{"compound": "Li2U3O7(PO4)2(001) slab", "space_group": "No. 141", "system": "outermost layer UO2, subsurface 2 O", "method": "r2SCAN", "out-of-plane displacement of outer uranium atoms (positive away from the slab centre) [angstrom]": -0.06, "out-of-plane displacement of outer oxygen atoms (positive away from the slab centre) [angstrom]": 0.06}
{"compound": "BaBi2S4", "space_group": "Cmcm", "system": "(130) surface, ending in BaS over 2 S", "method": "r2SCAN+rVV10", "out-of-plane displacement of outer sulfur atoms (positive away from the slab centre) [angstrom]": 0.18, "out-of-plane displacement of outer barium atoms (positive away from the slab centre) [angstrom]": -0.12}